Calculations on tetragonal HfTiAg (I4mm, tetragonal) with DFT (PBEsol) yield a density of electronic states g(E) within roughly 0.2 eV on either side of the Fermi level of 0.504 states/eV per atom, a Fermi-surface average of vF of 4.028 10⁵ m/s, a polycrystalline shear modulus in the Voigt-Reuss-Hill approximation of 52.52 GPa, a Young's modulus (Voigt–Reuss–Hill average) of 138.2 GPa, a C11 of 198.1 GPa and a C12 of 67.58 GPa. With DFT (PBEsol), we obtain for hexagonal Mg3Au (P63/mmc, hexagonal) a density of electronic states g(E) within roughly 0.2 eV on either side of the Fermi level of 0.294 states/eV per atom. Calculations on rhombohedral Ta2WCo9 (0001) (R-3m, rhombohedral) (t_film = 18.4 Å) with DFT (PBE) yield a density of electronic states g(E) within roughly 0.2 eV on either side of the Fermi level of 1.168 states/eV per atom. With PBE+D3(BJ), we obtain for the (110) surface of LiAg2Cd (Fm-3m) (4.6 Å film) (remark: doubtful) a density of electronic states g(E) within roughly 0.2 eV on either side of the Fermi level of 0.363 states/eV per atom.